Calculations on the Ta-Ni-Pd compound Ta2NiPd6 (space group #69) with r²SCAN yield a bare plasma frequency ωpl of 3.03 eV, an RMS Fermi velocity of 2.74 ×10⁵ m/s, a ρ0λ product of 16.3 ×10⁻¹⁶ Ω m², a minimum plasma energy ħω_p of 2.51 eV, an ωp,max of 3.44 eV and a product of resistivity and electron mean free path along the most favourable axis of 12.6 ×10⁻¹⁶ Ω m².